First-principles data

crystal, space group, system, theory, remark, result
MgScZrIr, "F-43m, no. 216", "(110) surface plane, 18.8 Å thick film", r2SCAN+D3(BJ)-ATM, "doubtful: the cells may differ in a second way, such as a distortion that only some of them made, so their differences needn't come from the stated change", specific surface energy 1.2 J/m²
ordered Ga2Se1.5Te1.5, "Cm, no. 8", "(010) surface plane, 4.0 Å thick film", r2SCAN+rVV10, -, electron affinity 3.8 eV
ordered PtS0.8SeTe0.2, "P3m1, no. 156", "In-on-Pt substitution (In_Pt) (site 3 of 5), 1-in-15 replacement", r2SCAN+D3(BJ), -, energy of substitution 0.0 eV
BaCuSbTe3, "P2_1/m, no. 11", -, N12-SX, -, calculated minimum vertical band gap 1.164 eV